Simulation summary

TaNi7 in P-6m2, Cu atom occupying a Ni lattice site (site 1 of 3), site fraction 1/21 by OFR2 (remark: doubtful: it includes the strain energy of another functional's geometry) → substitutional energy 0.0 eV
clinopyroxene NaInGe2O6, neutral Na on the In site, 40-atom supercell by DFT-r2SCAN → net spin magnetisation per cell 2 μB, highest spin magnetic moment among all atomic sites 0.681 μB
YRuSn2 (001) surface in Cmcm, 3.7 Å thick by PET-OMat-S (machine-learned potential) → γ_surf 1.1 J/m^2
CuGaSiO4 in I212121, neutral Cu vacancy, 28-atom supercell by DFT-r2SCAN (remark: doubtful) → highest spin magnetic moment among all atomic sites 0.308 μB
Pt3Cu (11-20) surface in R-3m, 8.2 Å thick by PET-OMat-S (machine-learned potential) → γ_surf 2.0 J/m^2
Ta11Nb in Cmmm by r2SCAN+SOC → calculated band gap 0.0 eV
In7GaAs5Sb3 in Pm, neutral As vacancy (site 5 of 5), 32-atom cell by DFT-r2SCAN → avg. 1NN radial relaxation around the defect (+ outward, − inward) -0.221 Å, largest displacement of a host atom 1.076 Å
KAuCl2 in C2/m by HISS → calculated direct band gap 5.941 eV